Calculated properties

With LDA on r2SCAN+rVV10 geometries, we obtain for a ferroelectric Pca2_1 Hf0.5Zr0.5O2(001) film sandwiched between Cu(111) electrodes under short-circuit conditions (8 cation planes thick, ordered alloy, fcc Cu strained to fit the film, abrupt single-domain model, polarization counted from cubic fluorite, polarized from bottom to top, with one O moved from the film's outermost layer into the electrode at the top interface, one per 79 Å², neutral cell) (remark: the same calculation in r2SCAN+rVV10 missed its lab check) an E(O moved into electrode) − E(O on its original site) of 3.50 eV.
Calculations on a shorted capacitor of polar (Pca21) ZrO2 (001) between O-ended IrO2(100) electrodes (8 cation planes thick, rutile IrO2 strained to fit the film, single domain, polarization counted from cubic fluorite, polarized from bottom to top, with one O moved from the film's outermost layer into the electrode at the bottom interface, one per 80 Å², neutral cell) with PBEsol on r2SCAN+rVV10 geometries (remark: the same calculation in r2SCAN+rVV10 missed its lab check; an electrode reconstructed; the film didn't stay uniform, so its phase and any polarization are only the starting ones) yield an E(O moved into electrode) − E(O on its original site) of 5.54 eV.
Calculations on a ferroelectric Pca2_1 ZrO2(001) film sandwiched between Al(110) electrodes under short-circuit conditions (8 cation planes thick, fcc Al strained to fit the film, abrupt single-domain model, polarization counted from cubic fluorite, polarized from bottom to top, with one O moved from the film's outermost layer into the electrode at the top interface, one per 80 Å², neutral cell) with PBEsol with a finer k-mesh on r2SCAN+rVV10 geometries (remark: the same calculation in r2SCAN+rVV10 missed its lab check; the electrode is strained by up to 6.5%; an electrode reconstructed) yield an E(O moved into electrode) − E(O on its original site) of 0.37 eV.